Mg$_2$VSe$_4$F in P2$_1$ was studied in r2SCAN+rVV10, where its volume equals 20.9 Å³ per atom. Zr$_3$Cu$_5$ in Fmm2 was studied in r2SCAN (remark: the magnetic order is undecided), where its largest atomic moment equals 0.11 μB, its magnetisation equals 0.02 T and its size of the spin polarisation at Fermi level equals 2 %. Within r2SCAN+U, ordered In$_{0.5}$Ga$_{0.5}$VO$_3$ in Cm is found to have a formation energy of -2.28 eV per atom. Within r2SCAN+rVV10, AgNbSiS$_4$ in P4$_1$22 is found to have a formation energy of -0.61 eV per atom. Within r2SCAN, MgPdCu in P3 is found to have a net magnetic moment of 0.00 μB per atom. Sc$_2$MoO$_6$ in P2$_1$/c was studied in r2SCAN, where its formation energy equals -3.09 eV per atom. a (101)-oriented Sr$_2$Sb surface in I4/mmm was studied in r2SCAN+rVV10, where its work function equals 2.41 eV. Within r2SCAN+rVV10, Rh2WO6 in P42/mnm is found to have a volume of 10.7 Å³ per atom. Within PBEsol, Mn$_2$VGa in Fm$\bar{3}$m is found to have a volume of 11.8 Å³ per atom. Within r2SCAN+rVV10, LiTl$_2$CuSiTe$_4$ in Cm is found to have a density of 6.71 g/cm³, an energy above competing phases of 15 meV/atom and a cohesive energy of 3.17 eV/atom. Li2RuVO6 in Pc (bands: r2scan) was studied in r2SCAN, where its width W of the frontier d bands equals 2.27 eV, its strongest hopping in the frontier d bands equals 0.344 eV, its dimensions in which the strong hoppings join the ions equals 2 and its spread of the frontier d orbitals' levels equals 0.22 eV. Mo$_2$O$_5$ (molybdenum pentoxide) in I4$_1$/amd was studied in r2SCAN, where its formation energy equals -2.04 eV per atom. Within r2SCAN, Nb$_7$C$_2$ in Cmc2$_1$ is found to have a formation energy of -0.33 eV per atom. a (213)-oriented anatase-type zirconium dioxide surface was studied in r2SCAN, where its surface energy equals 1.22 J/m². In the lab, ZrO2 (amorphous) shows a mean surface energy of 0.7 J/m² (surface enthalpy, derived from experimental data). Within r2SCAN, W$_4$Fe$_2$Ge in I4/mmm (remark: the magnetic order is undecided) is found to have a net magnetic moment of 0.74 μB per atom. Within r2SCAN+rVV10, Mn$_3$RuGaSb$_5$ in P2$_1$/c is found to have a density of 7.52 g/cm³, an energy above competing phases of 87 meV/atom, a cohesive energy of 3.59 eV/atom and a states at Fermi level of 0.40 per eV per atom. Li2CrTi3N6 in Pm was studied in r2SCAN, where its shear modulus equals 77 GPa and its Young's modulus equals 196 GPa. Within PBEsol+DMFT at 600 K with a fixed double counting, paramagnetic, Ni$_6$CuGa in P4/mmm (double counting: fixed, bands: pbesol, kelvin: 600) is found to have a paramagnet's gap by DMFT of 0.0 eV, a mass enhancement by DMFT of 1.78, an electronic heat capacity coefficient γ by DMFT, per formula unit of 58.3 mJ/(mol K²), a paramagnet's largest lasting local moment along one axis by DMFT of 0.24 μB and a largest instantaneous local moment along one axis by DMFT of 1.02 μB. Th$_2$TcCo$_3$ in C2/m (compare: mixture) was studied in PBEsol against the same mixture relaxed again, where its energy in PBEsol above the mixture of its competing phases equals 46 meV per atom. CoZn in P4/nmm was studied in r2SCAN, where its volume equals 12.2 Å³ per atom. Cu$_2$Se$_3$ in P2/m was studied in r2SCAN+rVV10, where its formation energy equals -0.15 eV per atom. Sr$_3$NiO$_5$ in P$\bar{1}$ was studied in r2SCAN+U, where its volume equals 14.2 Å³ per atom. Within r2SCAN, Ca$_4$SnO$_5$ in Pmm2 is found to have a formation energy of -2.82 eV per atom. LuTaRu$_4$Sn$_2$ in R$\bar{3}$m was studied in r2SCAN, where its volume equals 16.4 Å³ per atom. Within r2SCAN+rVV10, MgNiGe$_3$As$_4$ in P$\bar{1}$ (ISPIN = 1) is found to have a density of 5.28 g/cm³, a cohesive energy of 3.65 eV/atom and a states at Fermi level of 0.117 per eV per atom. Within r2SCAN, Mn$_4$Rh$_3$Pt in I4/mmm is found to have a bulk modulus of 162 GPa. Bi$_8$Ni$_{12}$O$_{37}$ in P23 was studied in r2SCAN, where its shear modulus equals 74 GPa and its Young's modulus equals 184 GPa. ZnCO$_3$·5H$_2$O in P1 was studied in r2SCAN+rVV10, where its density equals 2.19 g/cm³, its energy above competing phases equals 30 meV/atom and its cohesive energy equals 3.95 eV/atom. Within r2SCAN+rVV10, YZr$_2$Te$_3$ in P$\bar{6}$m2 is found to have a formation energy of -1.21 eV per atom. HfFe$_3$Co$_4$ in Im$\bar{3}$m (double counting: fixed, bands: pbesol, kelvin: 600) was studied in PBEsol+DMFT at 600 K with a fixed double counting, paramagnetic, where its paramagnet's gap by DMFT equals 0.0 eV, its paramagnet's largest lasting local moment along one axis by DMFT equals 2.47 μB and its largest instantaneous local moment along one axis by DMFT equals 2.71 μB. Within r2SCAN, Zr$_2$CuSi in Pnma is found to have a volume of 17.6 Å³ per atom. In$_3$O$_5$ in Cmcm was studied in r2SCAN, where its largest atomic moment equals 0.42 μB, its magnetisation equals 0.00 T and its lead of parallel spins over the best other order equals -1 meV per magnetic atom.